Task: estimate the rMS-RPBEl result for a vanadium-for-tin substitution in HfZr2SnSe8 (space group P-3m1, trigonal) (on 1 of 4 sublattice sites) (remark: doubtful: it includes the strain energy of another functional's geometry).
Answer: energy of substitution -0.38 eV

Q: What does r²SCAN give for a tin-for-magnesium substitution in Mg3Y3PtPd2 (space group P31m, trigonal) (on 1 of 9 sublattice sites)?
A: The energy of substitution is -0.81 eV.

Task: estimate the HSE result for a platinum-for-iridium substitution in Hf2TaIr (space group P4/mmm, tetragonal) (on 1 of 8 sublattice sites).
Answer: energy of substitution -0.17 eV

Task: estimate the PET-MAD-S 1.6 (machine-learned potential) result for a fluorine-for-sulfur substitution (next to 1 Mo and 2 Nb) in NbMo2ReS8 (space group Pmm2, orthorhombic) (on 1 of 16 sublattice sites) (remark: doubtful: it includes the strain energy of another functional's geometry).
Answer: energy of substitution -2.30 eV

Q: What does SevenNet-0 (machine-learned potential) give for Cd substituting for In in Ni3In (space group P63/mmc) (1 in 6)?
A: The energy of substitution is 0.73 eV.

Task: estimate the r²SCAN result for a sulfur-for-tellurium substitution (4-fold site) in V4AgTe8 (space group I-4m2, tetragonal) (on 1 of 16 sublattice sites).
Answer: energy of substitution -0.43 eV

Task: estimate the LDA result for a bismuth-for-antimony substitution (next to 2 Mo, 3 Sb and 1 V) in VMoSb4 (space group Cm, monoclinic) (on 1 of 24 sublattice sites) (remark: doubtful: it includes the strain energy of another functional's geometry).
Answer: energy of substitution 0.67 eV

Q: What does HSE give for a magnesium-for-nickel substitution in B2 NiAl (on 1 of 16 sublattice sites)?
A: The energy of substitution is 2.12 eV.

Q: What does GGA-PBEsol give for a silver-for-tantalum substitution in Ta2GaC MAX phase (on 1 of 16 sublattice sites)?
A: The energy of substitution is 3.24 eV.

Q: What does r²SCAN give for a tungsten-for-niobium substitution in Zr3NbC2N2 (space group P-6m2, hexagonal) (on 1 of 4 sublattice sites)?
A: The energy of substitution is 1.13 eV.

Task: estimate the r²SCAN result for an aluminum-for-cobalt substitution (5-fold site) in YCo2Ge2 (space group Cmme, orthorhombic) (on 1 of 12 sublattice sites).
Answer: energy of substitution 0.38 eV

Task: estimate the HSE result for a titanium-for-zirconium substitution in ZrNbV4 (space group F-43m, cubic) (on 1 of 4 sublattice sites) (remark: doubtful: it includes the strain energy of another functional's geometry).
Answer: energy of substitution -0.16 eV